{"formula": "P3YZr2", "sg": "Immm, #71", "xc": "r2SCAN", "reflection dip wavelength λ_dip [nm]": 620, "minimum reflectance of the dip [%]": 30}
{"formula": "Ag4MgY3", "sg": "P4/mmm, #123", "xc": "r2SCAN", "reflection dip wavelength λ_dip [nm]": 540, "minimum reflectance of the dip [%]": 39}
{"formula": "Ni4ScTi3", "sg": "R-3m, #166", "xc": "r2SCAN", "reflection dip wavelength λ_dip [nm]": 600, "minimum reflectance of the dip [%]": 42}
{"formula": "La2Ni3PtSn4", "sg": "P-4m2, #115", "xc": "r2SCAN", "reflection dip wavelength λ_dip [nm]": 400, "minimum reflectance of the dip [%]": 37}